Computed values

When Sc2WN4 (Pnma) is calculated with PET-MAD, harmonic, on a structure that the potential relaxed and DFT didn't, the lowest optical phonon at Γ (negative if imaginary) by a learned potential is 71 cm⁻¹, the highest phonon at Γ without the LO shift by a learned potential is 913 cm⁻¹, the lowest phonon among the waves that double the cell (negative if imaginary) by a learned potential is 50 cm⁻¹, the most imaginary phonon (negative, or 0 if there is none) by a learned potential is 0 cm⁻¹, the top of the phonon spectrum by a learned potential is 923 cm⁻¹ and the mean phonon frequency by a learned potential is 400 cm⁻¹. When La3Au5Si2 (Cm) is calculated with DFT-r2SCAN, the energy of formation is -0.84 eV per atom. We ran DFT-r2SCAN on the (0001) surface of Zr2AgB3 (R-3m) and found that its surface energy is 0.82 J/m². When ZnWSiN4 (I212121) is calculated with DFT-r2SCAN, the volume is 11.8 Å³ per atom. When Ag$_2$CoS$_3$Zn (Cc) is calculated with HSE06+D3, the largest atomic moment is 2.45 μB, the magnetisation is 0.00 T and the lead of parallel spins over the best other order is -24 meV per magnetic atom. When Fe$_2$Nb$_4$O$_{13}$ (C2/m) is calculated with DFT-r2SCAN, the shear modulus is 54 GPa and the Young's modulus is 146 GPa. We ran DFT-r2SCAN on AlNi$_2$Si (Fm$\bar{3}$m) and found that its energy of formation is -0.54 eV per atom. When La4RuPt3 (Pmm2) is calculated with DFT-r2SCAN, the shear modulus is 22 GPa and the Young's modulus is 61 GPa. We ran r²SCAN+rVV10 on AuF$_6$Y (C2/m) and found that its volume is 13.5 Å³ per atom. When Ru$_7$Si$_8$ (R3) is calculated with DFT-r2SCAN, the energy of formation is -0.58 eV per atom. We ran DFT-r2SCAN on IrHfBa2O6 (R-3m) and found that its volume is 14.1 Å³ per atom. When CdGeSr (Pnma) is calculated with r²SCAN+rVV10, the energy of formation is -0.58 eV per atom.